Computed values

Q: What does PBE0-D3(BJ)//ωB97X-D3(BJ) give for the gas-phase bond fission of AsHF yielding AsF + H (remark: not checked against measurements)?
A: The D_0 is 2.72 eV.

Q: What does B2GP-PLYP-D3(BJ)//ωB97X-D3(BJ) give for the gas-phase bond fission of WSCl yielding WCl + S (remark: not checked against measurements)?
A: The D_0 is 5.72 eV.

Task: estimate the B2GP-PLYP-D3(BJ)//ωB97X-D3(BJ) result for the gas-phase dissociation Zr(MeCp)2Me → Zr(MeCp)Me + MeCp (remark: not checked against measurements).
Answer: D_0 4.88 eV

Q: What does r²SCAN-D4//ωB97X-D3(BJ) give for the dissociation of gaseous Hf(SH)4 into Hf(SH)3 and SH (remark: not checked against measurements)?
A: The D_0 is 4.08 eV.

Q: What does r²SCAN-D4//ωB97X-D3(BJ) give for the gas-phase dissociation BMe(OtBu) → B(OtBu) + CH3 (remark: not checked against measurements)?
A: The D_0 is 2.50 eV.

Task: estimate the PBE0-D3(BJ)//ωB97X-D3(BJ) result for the gas-phase dissociation CH2(SiMe3)2 → (CH3)2SiCH2Si(CH3)3 + CH3 (parent molecule: bis(trimethylsilyl)methane) (remark: not checked against measurements).
Answer: D_0 3.76 eV

Q: What does r²SCAN-D4//ωB97X-D3(BJ) give for the gas-phase dissociation Me2NNH2 → (CH3)2NNH + H (parent molecule: 1,1-dimethylhydrazine) (remark: not checked against measurements)?
A: The D_0 is 3.16 eV.

Q: What does CCSD(T)//ωB97X-D3(BJ) give for the gas-phase bond fission of C2F2 yielding C2F + F (parent molecule: difluoroacetylene) (remark: not checked against measurements)?
A: The D_0 is 5.35 eV.